Computed values

Zr-Ti-Au compound Zr3Ti2Au3 (space group P63/mcm) by r2SCAN => resistivity × MFP, worst axis 48.1 ×10⁻¹⁶ Ω m², degree of transport spin polarisation 6 %
La-Zn-Al compound La12ZnAl3 (space group P4/mmm) by r2SCAN => resistivity × MFP, worst axis 17.4 ×10⁻¹⁶ Ω m²
Sc-Zn-In compound Sc6ZnIn5 (space group Cmmm) by r2SCAN => resistivity × MFP, worst axis 31.0 ×10⁻¹⁶ Ω m²
yttrium palladium germanide (Y2PdGe) (space group Amm2) by r2SCAN => resistivity × MFP, worst axis 72.3 ×10⁻¹⁶ Ω m²